First-principles data

According to RPBE//rev-vdW-DF2, Al(N(CH3)2)3 adsorbed on Al-terminated θ-CuAl2(001) precovered with 8.2 Cl per nm² (in-plane cell area 1.83 nm²) (remark: the same calculation in rev-vdW-DF2 missed its lab check on clean surfaces; the surface itself rearranges; it binds differently on the clean surface) has a change in adsorption energy from the clean surface (positive if weaker) of 1.42 eV.